Cs3AlS3 (space group P21/c)
functional: r2SCAN+rVV10
electric field gradient Vzz at Al: 1.82 ×10²¹ V/m²
EFG asymmetry (Al): 0.51
magnitude of the Al quadrupole coupling constant: 6.47 MHz
max. NQR freq. (Al): 1.85 MHz

Tl2AsF5 (space group Cmcm)
functional: r2SCAN+rVV10
electric field gradient Vzz at As: -18.8 ×10²¹ V/m²
EFG asymmetry (As): 0.04
magnitude of the As quadrupole coupling constant: 141 MHz
max. NQR freq. (As): 70.7 MHz

Hf4AgIn (space group Cmmm)
functional: DFT (r2SCAN)
electric field gradient Vzz at Ag: -9.60 ×10²¹ V/m²
EFG asymmetry (Ag): 0.01
electric field gradient Vzz at In: -13.2 ×10²¹ V/m²
EFG asymmetry (In): 0.02
magnitude of the In quadrupole coupling constant: 247 MHz
max. NQR freq. (In): 41.2 MHz

titanium pyrophosphate (space group P21/c)
functional: DFT (r2SCAN)
electric field gradient Vzz at Ti: -1.04 ×10²¹ V/m²
EFG asymmetry (Ti): 0.77
magnitude of the Ti quadrupole coupling constant: 6.19 MHz
max. NQR freq. (Ti): 1.24 MHz